When an isolated Bi adatom on the bare GaN(10-10) surface is calculated with r2SCAN+rVV10, the nearest-neighbour distance to N at the saddle point for the most facile hop is 2.54 Å, the transition-state height above the clean surface's topmost atom, for the lowest-barrier hop is 1.94 Å, the Bader partial charge at the lowest-barrier hop's transition state is 0.39 e and the absolute Hirshfeld spin moment of the adatom at the saddle point of the easiest hop is 0.30 μ_B.
When a single Mg adatom on TiN(111), with a full layer of NH in the places of the next N is calculated with r2SCAN+rVV10 (remark: an idealized termination), the d$_{min}$(adatom–N) at the lowest-energy adsorption site is 2.08 Å, the height h at the preferred adsorption site, above the top atom of the clean surface is 0.27 Å, the Bader charge at the most stable site is 1.12 e and the adatom local spin magnetic moment, magnitude, by Hirshfeld analysis at the energetically most favorable site is 0.57 μ_B.
When Na/W$_{2}$N(001) (single adatom, clean surface, tetragonal β-Mo$_{2}$N structure type) is calculated with rev-vdW-DF2 (remark: the surface is metastable, as it has a lower form), the nearest-neighbour distance to N at the saddle point for the most facile hop is 2.99 Å, the transition-state height above the clean surface's topmost atom, for the lowest-barrier hop is 2.51 Å, the Bader partial charge at the lowest-barrier hop's transition state is 0.69 e and the absolute Hirshfeld spin moment of the adatom at the saddle point of the easiest hop is 0.00 μ_B.